According to r2SCAN with HSE06 band edges + a polaron self-interaction correction, tantalum on the silicon site in 4H-SiC (Wyckoff 2a site, 4-fold coordinated by C, mean neighbour distance 1.88 Å) has a zero phonon line (hole capture at charge 0) of 2.34 eV, a relaxation energy (hole capture at charge 0) of 0.34 eV, a mean phonon energy (hole capture at charge 0) of 80 meV, a lower bound on the Huang Rhys factor (hole capture at charge 0) of 4.2, a classical barrier to nonradiative capture (hole capture at charge 0) of 2.94 eV and an emission width at 300 K (hole capture at charge 0) of 0.41 eV.